Simulation summary

* Ag2CuF6Na [P2_1/c]: r²SCAN+U formation energy from the elements -1.78 eV atom⁻¹